Calculated properties

compound, space group, functional, result
Au1 Ba1 Pd1 Zn1, No. 160, r2SCAN, electron occupation of the 3d subshell per zinc atom 10; E_F-referenced center of mass of the occupied Zn 3d partial DOS -7.38 eV
Cu2 Si4 Sr3, No. 12, r2SCAN, Sr-4d N(E_F) per eV per Sr atom 0.44; Cu-3d N(E_F) per eV per Cu atom 0.15; Si-3p N(E_F) per eV per Si atom 0.42
B2 Ca2 Ga1 Rh5, No. 127, r2SCAN, E_form -0.68 eV/atom
As1 Hg1 O3, No. 162, r2SCAN shifted to the HSE06 gap, index of refraction at 589 nm for light polarized perpendicular to the c-axis 1.97; refractive index n_c at 589 nm 2.32